Calculated properties

Task: estimate the SCAN result for Sr6N2BiSb in Fm-3m.
Answer: conduction-band effective mass 0.20 m_e

Q: What does r2SCAN give for Br5 In1 Na4 in I4/m?
A: The conduction-band effective mass is 0.44 m_e.

Task: estimate the TASK result for Cu4Cd2HfSnS8 in Amm2.
Answer: conduction-band effective mass 0.28 m_e

Q: What does HSE06 give for a 2D sheet of Mn1 O6 Pd2 in P-31m (2 layers)?
A: The conduction-band effective mass is 0.83 m_e.

Task: estimate the LAK result for Li6 O8 Sb1 V1 in P2.
Answer: conduction-band effective mass 3.05 m_e

Q: What does LDA give for cubic perovskite RbCaH<sub>3</sub>?
A: The conduction-band effective mass is 0.46 m_e.

Q: What does r2SCAN give for Cd1 Hg1 Mg2 Se4 in Cm?
A: The conduction-band effective mass is 0.15 m_e.

Q: What does r2SCAN give for Sc8Te3Se9 in C2 (remark: doubtful)?
A: The conduction-band effective mass is 0.47 m_e.